amorphous-phase InGaZnO4, O atom (bonded to 1 In and 2 Ga; 2.78 Å from the defect) at an O vacancy (charge 0; the missing O was bonded to 1 Ga and 3 Zn; nearest metals Ga at 1.5 Å, Zn at 1.5 Å, Zn at 2.6 Å, Zn at 2.7 Å and Ga at 3.6 Å)
functional: r2SCAN meta-GGA
remark: not checked against measurements; a learned potential made the glass; with the core hole its sign may differ
initial-state ΔBE(O 1s) vs. the O mean in the defect-free film: -0.08 eV
initial-state O 1s core-level binding energy shift relative to the same atom in the defect-free structure: -0.17 eV